DFT results

BeGe2P2 (space group I41/amd, no. 141) was studied in r2SCAN+rVV10, where its D_calc equals 3.90 g/cc, its energy relative to the most stable decomposition products equals 48 meV atom⁻¹ and its cohesive energy (E_coh) equals 4.05 eV atom⁻¹.
Within r²SCAN, CsLiGe2 (space group Fd-3m, no. 227) is found to have a D_calc of 3.77 g/cc and a cohesive energy (E_coh) of 2.82 eV atom⁻¹.
VSbP (space group P2, no. 3) was studied in r2SCAN+rVV10, where its D_calc equals 5.89 g/cc, its energy relative to the most stable decomposition products equals 124 meV atom⁻¹, its cohesive energy (E_coh) equals 4.26 eV atom⁻¹ and its DOS at the Fermi level equals 0.38 per eV per atom.
Within r2SCAN+U, Sc2V9O12 (space group P-3m1, no. 164) is found to have a D_calc of 5.03 g/cc.
Sr3Er2Ru12O36 (space group Pm, no. 6) was studied in r²SCAN, where its D_calc equals 6.14 g/cc and its energy relative to the most stable decomposition products equals 108 meV atom⁻¹.
Cs3PrN2 (space group P-421m) was studied in r²SCAN, where its D_calc equals 2.58 g/cc, its energy relative to the most stable decomposition products equals 60 meV atom⁻¹ and its DOS at the Fermi level equals 0.60 per eV per atom.
In experiments on BeF2 (amorphous), the density is 1.986 g/cm³ (298 K). In experiments on BeF2 (β-cristobalite, Fd-3m), the cohesive energy is 359.4 kcal/mol. BeF2 (space group I-42d) was studied in r²SCAN, where its D_calc equals 2.08 g/cc, its energy relative to the most stable decomposition products equals 7 meV atom⁻¹ and its cohesive energy (E_coh) equals 5.35 eV atom⁻¹.
ZrRu2O7 (space group P21, no. 4) was studied in r2SCAN+rVV10, where its D_calc equals 6.06 g/cc, its energy relative to the most stable decomposition products equals 90 meV atom⁻¹ and its cohesive energy (E_coh) equals 5.73 eV atom⁻¹.
Within r2SCAN+rVV10, Co2FeRuS5 (space group P21, no. 4) is found to have a D_calc of 5.53 g/cc, an energy relative to the most stable decomposition products of 93 meV atom⁻¹, a cohesive energy (E_coh) of 4.61 eV atom⁻¹ and a DOS at the Fermi level of 0.10 per eV per atom.
ZrTaV2Se6 (space group C2/m, no. 12) was studied in r2SCAN+rVV10, where its D_calc equals 7.24 g/cc, its energy relative to the most stable decomposition products equals 305 meV atom⁻¹, its cohesive energy (E_coh) equals 4.93 eV atom⁻¹ and its DOS at the Fermi level equals 0.39 per eV per atom.
Within r²SCAN, KLaNiN2 (space group Pmmn, no. 59) is found to have a D_calc of 4.25 g/cc, an energy relative to the most stable decomposition products of 94 meV atom⁻¹, a cohesive energy (E_coh) of 4.42 eV atom⁻¹ and a DOS at the Fermi level of 0.29 per eV per atom.
When BiVO4 (I41/amd) is measured, the density is 6.25 g/cm³ (dreyerite, X-ray). tetragonal zircon BVO (space group I41/amd, no. 141) was studied in r²SCAN, where its D_calc equals 6.26 g/cc, its energy relative to the most stable decomposition products equals -61 meV atom⁻¹ and its cohesive energy (E_coh) equals 5.17 eV atom⁻¹.
In experiments on Al2TiO5 (Cmcm), the density is 3.7 g/cm³. Within r²SCAN, aluminum titanate (space group C2/c, no. 15) is found to have a D_calc of 4.02 g/cc and a cohesive energy (E_coh) of 6.52 eV atom⁻¹.
CsK2LiGe2Si2 (space group Pnma, no. 62) was studied in r²SCAN, where its D_calc equals 2.81 g/cc, its energy relative to the most stable decomposition products equals 9 meV atom⁻¹ and its cohesive energy (E_coh) equals 2.88 eV atom⁻¹.
CrTeI (space group P21/m) was studied in r2SCAN+rVV10, where its D_calc equals 5.72 g/cc, its energy relative to the most stable decomposition products equals -5 meV atom⁻¹ and its cohesive energy (E_coh) equals 3.11 eV atom⁻¹.
GeMo2N4 (space group Amm2, no. 38) was studied in r²SCAN, where its D_calc equals 6.70 g/cc, its energy relative to the most stable decomposition products equals 24 meV atom⁻¹, its cohesive energy (E_coh) equals 5.30 eV atom⁻¹ and its DOS at the Fermi level equals 0.04 per eV per atom.
Mn2Ga6P (space group Cmm2, no. 35) was studied in r²SCAN, where its D_calc equals 5.91 g/cc, its energy relative to the most stable decomposition products equals 54 meV atom⁻¹, its cohesive energy (E_coh) equals 3.18 eV atom⁻¹ and its DOS at the Fermi level equals 0.25 per eV per atom.
LaTiCuSi (space group Cmmm, no. 65) (no spin) was studied in r²SCAN, where its D_calc equals 5.67 g/cc, its cohesive energy (E_coh) equals 4.78 eV atom⁻¹ and its DOS at the Fermi level equals 0.953 per eV per atom.
Within r²SCAN, PtGa (space group P63/mmc, no. 194) is found to have a D_calc of 13.09 g/cc, an energy relative to the most stable decomposition products of 291 meV atom⁻¹, a cohesive energy (E_coh) of 4.68 eV atom⁻¹ and a DOS at the Fermi level of 0.34 per eV per atom.
Within r2SCAN+U, Sc2Ti3IrO12 (space group P312, no. 149) is found to have a D_calc of 5.10 g/cc and an energy relative to the most stable decomposition products of 52 meV atom⁻¹.
Within r2SCAN+U, Al3MoO6 (space group Ia-3) is found to have a D_calc of 4.66 g/cc and an energy relative to the most stable decomposition products of 81 meV atom⁻¹.
La2TiWS6 (space group P21/m) was studied in r2SCAN+rVV10, where its D_calc equals 5.88 g/cc, its energy relative to the most stable decomposition products equals 79 meV atom⁻¹, its cohesive energy (E_coh) equals 5.84 eV atom⁻¹ and its DOS at the Fermi level equals 0.09 per eV per atom.
Within r2SCAN+U, Li5Fe4SiO4(PO4)3 (space group P1, no. 1) is found to have a D_calc of 3.13 g/cc and an energy relative to the most stable decomposition products of 66 meV atom⁻¹.
Within r²SCAN, Mg2Ta2O5 (space group P-1, no. 2) is found to have a D_calc of 8.02 g/cc, an energy relative to the most stable decomposition products of 62 meV atom⁻¹, a cohesive energy (E_coh) of 6.49 eV atom⁻¹ and a DOS at the Fermi level of 0.02 per eV per atom.
PdHf2O5 (space group C2, no. 5) (no spin) was studied in r²SCAN, where its D_calc equals 9.56 g/cc and its cohesive energy (E_coh) equals 6.78 eV atom⁻¹.
InSbTe (space group R-3m) was studied in r2SCAN+rVV10, where its D_calc equals 5.84 g/cc, its energy relative to the most stable decomposition products equals 34 meV atom⁻¹, its cohesive energy (E_coh) equals 2.91 eV atom⁻¹ and its DOS at the Fermi level equals 0.05 per eV per atom.
Within r2SCAN+rVV10, BiGa2O5 (space group P21/c, no. 14) is found to have a D_calc of 7.86 g/cc, an energy relative to the most stable decomposition products of 66 meV atom⁻¹, a cohesive energy (E_coh) of 4.57 eV atom⁻¹ and a DOS at the Fermi level of 0.15 per eV per atom.
Within r2SCAN+rVV10, Sn2(PO4)F (space group P21/c) (no spin) is found to have a D_calc of 4.38 g/cc and a cohesive energy (E_coh) of 4.93 eV atom⁻¹.
Th5Co9Si11 (space group I-4, no. 82) was studied in r²SCAN, where its D_calc equals 8.43 g/cc, its energy relative to the most stable decomposition products equals 28 meV atom⁻¹, its cohesive energy (E_coh) equals 5.65 eV atom⁻¹ and its DOS at the Fermi level equals 0.41 per eV per atom.
Within r2SCAN+rVV10, Ag4P3 (space group P-1, no. 2) is found to have a D_calc of 6.85 g/cc, an energy relative to the most stable decomposition products of 43 meV atom⁻¹, a cohesive energy (E_coh) of 3.31 eV atom⁻¹ and a DOS at the Fermi level of 0.12 per eV per atom.
Within r²SCAN, ScPd2Al (space group P63/mmc) is found to have a D_calc of 6.97 g/cc, an energy relative to the most stable decomposition products of 40 meV atom⁻¹, a cohesive energy (E_coh) of 4.88 eV atom⁻¹ and a DOS at the Fermi level of 0.67 per eV per atom.
Within r²SCAN, Ni2Pd6Ag (space group I4/mmm, no. 139) is found to have a D_calc of 11.16 g/cc, an energy relative to the most stable decomposition products of 4 meV atom⁻¹, a cohesive energy (E_coh) of 4.12 eV atom⁻¹ and a DOS at the Fermi level of 0.68 per eV per atom.